Computed values

BaZnSiO$_{4}$ in Cm by HSE06 → computed minimum vertical gap between the valence and conduction bands 5.62 eV, computed band gap including spin-orbit coupling 5.43 eV